- CsK3P2O6F2 in Pmn21: SevenNet-0 (machine-learned potential) (remark: doubtful: the cell and its end members may not have kept one structure) energy of mixing from K2PO3F and Cs2PO3F in the Pnma structure 16.77 meV/atom
- KCsPO₃F in Pnma, #62: DFT-PBEsol energy of mixing from K2PO3F and Cs2PO3F in the Pnma structure 5.095 meV/atom